{"compound": "BeAlH5 (beryllium aluminum hydride)", "space_group": "P2_1, No. 4", "method": "hybrid DFT (HSE06)", "calculated band gap [eV]": 4.8}